formula & system & method & remark & core-level Sn 3d5/2 binding-energy shift (relative to Sn bonded to 4 N in gaseous Sn(NMe2)4) [eV] \\
\hline
hydroxylated α-cristobalite SiO2(101) (single silanols, 4.9 OH/nm²) & Sn atom (in C6H18N3O3Sn; bonded to 3 N, and to O of the surface) of the adsorbed product of the step O-Sn(NMe2)3* + O3 → O-Sn(NMe2)2(NMeCH2-OOOH)* (earlier: Sn(NMe2)4 binds at O-H and loses NMe2 as HNMe2), coverage = 0.61/nm2 & PBEsol ΔSCF on r2SCAN+rVV10 geometries & not checked against measurements; the product may have lower forms & 1.27 \\
Si(100)-(2×1), with one H on each dimer atom & Sn atom (in C6H18N3Sn; bonded to 3 N, and to Si of the surface) of the adsorbed product of the step Si-H* + Sn(NMe2)4 → Si-Sn(NMe2)3* + HNMe2, coverage 0.85 per nm² & HSE06 ΔSCF on r2SCAN+rVV10 geometries & not checked against measurements; the product may have lower forms & -1.35 \\